## Co2CuIn2 [I4/mmm], +2.4% uniaxial strain along [100]
PBEsol+DMFT results
largest paramagnetic-state d-shell local moment at long times: 1.005 μB
maximum short-time (τ = 0) d-shell moment: 1.617 μB
quasiparticle mass enhancement factor m*/m_b: 3.192